Simulation summary

We ran ωB97X-D3(BJ) on gaseous Hf(CF3)(NMe2)3⁻ (doublet, anion of: tris(dimethylamido)(trifluoromethyl)hafnium) (remark: the ion is at best metastable) and found that its lowest spin population on any dimethylamino ligand from Hirshfeld analysis is 0.04 and its max Hirshfeld ρ_spin (one NMe2 ligand) is 0.07.